near-interfacial oxygen vacancy in the HfSiO4/Si(001) system, 5.7 Å deep in a-HfSiO4 on the lower Si(001) face, interface 2, 2 Si neighbours by HISS (remark: one site in one model; a metastable level in HSE06; not converged with the cell's size; a lower structure may be missing; the same calculation in HSE06 missed its lab check) -> transition level above valence band of Si (+2/+1) 0.78 eV
regular silicon-silicon bond with extra chlorine close to the interface between SiO2 and Si(001) (model 2), at a depth of 1.9 Å in the Si from interface 1 by r2SCAN (remark: one site in one model; a metastable level in HSE06; the defect moves or rebonds away from this site; includes a wider rearrangement of the stack; a lower state of another sort isn't counted; the same calculation in HSE06 missed its lab check) -> transition level above valence band of Si (+1/0) 0.56 eV